Simulation summary

| crystal | method | remark | activation barrier relative to the adsorbed reactant [eV] | transition-state energy referenced to the vapor-phase reactant [eV] |
|---|---|---|---|---|
| reaction Ru(CH3)Cp(CO)2* → Ru(cyclo[CCHCHCHCH])(CH3)(CO)2* + H* on Ru(0001) | optB88-vdW//rev-vdW-DF2 | the same calculation in rev-vdW-DF2 missed its lab check; it probably has a faster way to split | 0.30 | -2.34 |